Relaxed structures from a DFT study of Ru(CH2CHCHCH2)(PhEt) adsorbed on Ru(0001) precovered with 1.3 PhEt per nm²

They can include metastable forms and reference structures, such as a clean host or a free molecule. Learned potentials proposed many of the starting structures, and made any amorphous part.

A slab (C28H36Ru101), relaxed in rev-vdW-DF2 with the first 50 atoms held:
165
Lattice="13.5531 0 0 -6.7765 11.7373 0 0 0 25" pbc="T T F"
Ru 0 1.565 6
Ru 2.711 1.565 6
Ru 5.421 1.565 6
Ru 8.132 1.565 6
Ru 10.842 1.565 6
Ru -1.355 3.912 6
Ru 1.355 3.912 6
Ru 4.066 3.912 6
Ru 6.777 3.912 6
Ru 9.487 3.912 6
Ru -2.711 6.26 6
Ru 0 6.26 6
Ru 2.711 6.26 6
Ru 5.421 6.26 6
Ru 8.132 6.26 6
Ru -4.066 8.607 6
Ru -1.355 8.607 6
Ru 1.355 8.607 6
Ru 4.066 8.607 6
Ru 6.776 8.607 6
Ru -5.421 10.955 6
Ru -2.711 10.955 6
Ru 0 10.955 6
Ru 2.711 10.955 6
Ru 5.421 10.955 6
Ru 1.355 0.782 8.138
Ru 4.066 0.782 8.138
Ru 6.777 0.782 8.138
Ru 9.487 0.782 8.138
Ru 12.198 0.782 8.138
Ru 0 3.13 8.138
Ru 2.711 3.13 8.138
Ru 5.421 3.13 8.138
Ru 8.132 3.13 8.138
Ru 10.843 3.13 8.138
Ru -1.355 5.477 8.138
Ru 1.355 5.477 8.138
Ru 4.066 5.477 8.138
Ru 6.777 5.477 8.138
Ru 9.487 5.477 8.138
Ru -2.711 7.825 8.138
Ru 0 7.825 8.138
Ru 2.711 7.825 8.138
Ru 5.421 7.825 8.138
Ru 8.132 7.825 8.138
Ru -4.066 10.172 8.138
Ru -1.355 10.172 8.138
Ru 1.355 10.172 8.138
Ru 4.066 10.172 8.138
Ru 6.777 10.172 8.138
Ru 10.845 1.561 10.246
Ru -2.714 6.257 10.242
Ru -0.005 1.568 10.282
Ru 2.723 1.573 10.283
Ru 5.42 1.564 10.269
Ru 8.116 1.57 10.283
Ru -1.351 3.909 10.281
Ru 1.359 3.915 10.289
Ru 4.07 3.906 10.269
Ru 6.765 3.913 10.287
Ru 9.485 3.914 10.264
Ru 0.004 6.258 10.267
Ru 2.699 6.272 10.263
Ru 5.428 6.262 10.255
Ru 8.14 6.268 10.262
Ru -4.058 8.616 10.267
Ru -1.343 8.611 10.263
Ru 1.343 8.612 10.29
Ru 4.078 8.608 10.278
Ru 6.777 8.605 10.279
Ru -2.702 10.949 10.252
Ru -5.42 10.963 10.26
Ru 0.001 10.97 10.273
Ru 2.721 10.963 10.284
Ru 5.423 10.959 10.265
Ru 1.401 0.765 12.323
Ru 0.047 3.116 12.337
Ru 2.692 3.101 12.349
Ru 8.132 3.132 12.326
Ru 1.359 5.459 12.332
Ru 9.502 5.46 12.305
Ru -2.72 7.832 12.338
Ru 2.728 7.872 12.305
Ru 8.167 7.855 12.317
Ru -4.081 10.201 12.305
Ru -1.345 10.201 12.344
Ru 1.362 10.202 12.314
Ru 4.075 10.158 12.349
Ru 6.825 10.163 12.313
Ru 12.262 0.745 12.446
Ru 4.05 0.765 12.365
Ru 6.75 0.783 12.386
Ru 9.459 0.776 12.383
Ru 10.842 3.133 12.352
Ru -1.354 5.47 12.392
Ru 4.009 5.499 12.373
Ru 6.849 5.492 12.389
Ru 5.439 7.809 12.377
Ru 5.426 3.165 12.479
Ru 0.077 7.848 12.489
C 12.177 2.072 14.443
C 5.414 4.183 14.425
C 0.288 6.628 14.45
C -1.154 8.591 14.364
C 4.258 11.634 14.426
C 9.744 0.559 14.517
Ru 5.102 1.679 14.523
C 9.694 1.988 14.483
C 10.906 2.783 14.477
C 4.162 4.97 14.49
C 6.649 4.992 14.53
C -0.881 5.749 14.507
C -2.182 6.341 14.503
C 4.171 6.395 14.481
C 5.402 7.179 14.487
C -2.361 7.778 14.457
C 12.269 0.639 14.583
C 6.642 6.417 14.58
C 0.164 8.055 14.615
H 8.061 8.063 14.586
H -1.271 9.671 14.578
H -0.472 2.639 14.723
H 1.248 6.171 14.738
H 4.288 10.566 14.71
H 8.761 2.473 14.794
H 3.262 6.908 14.807
H 8.899 0.004 14.927
H 3.272 4.449 14.856
H 7.542 4.485 14.913
H -3.02 5.735 14.859
H 6.809 10.717 14.94
H 0.806 0.567 15.019
H 10.875 3.743 14.997
H -0.745 4.771 14.973
H 5.369 8.121 15.047
H -3.227 8.215 14.962
H 1.087 9.939 14.972
H -3.899 11.6 14.992
H 8.72 6.472 15.059
H 2.205 8.583 15.072
C 7.842 7.125 15.16
C 13.44 0.019 15.303
H 5.424 3.383 15.261
C 1.182 8.897 15.339
C 3.876 0.06 15.386
H -2.293 10.897 15.503
H -0.325 11.47 15.872
C 6.455 0.817 16.011
H 7.452 1.239 16.162
C 4.036 1.116 16.332
C 7.655 7.513 16.635
C 5.373 1.468 16.679
H 3.201 1.731 16.675
C 13.267 0.029 16.827
H 6.836 8.235 16.764
C 0.986 8.852 16.86
H 8.573 7.97 17.032
H -0.022 9.193 17.14
H 5.595 11.199 17.127
H -0.399 1.057 17.204
H 7.423 6.623 17.241
H 1.114 7.827 17.24
H 5.545 2.361 17.287
H -6.19 11.314 17.322
H 1.716 9.5 17.369
